DFT results

Sn2Cu2Mg2Sr in R-3m, No. 166; r2SCAN; volume: 22.4 Å³ per atom